| crystal | case | theory | remark | initial-state In 1s core-level shift (CLS) from the mean In binding energy in the defect-free film [eV] | initial-state In 1s core-level binding energy shift relative to the same atom in the defect-free structure [eV] |
|---|---|---|---|---|---|
| a-InGaZnO4 (low density, 5.53 g/cc) | In atom (bonded to 6 O; 3.04 Å from the defect) at interstitial H (charge +1; as a hydroxyl; nearest metals Zn at 2.4 Å, Ga at 2.5 Å, Ga at 2.5 Å, In at 2.6 Å and In at 3.0 Å) | r²SCAN | not checked against measurements; a learned potential made the glass; without the cell's charged background, about 0.2 eV higher per unit of positive charge; with the core hole its sign may differ | 0.35 | 0.17 |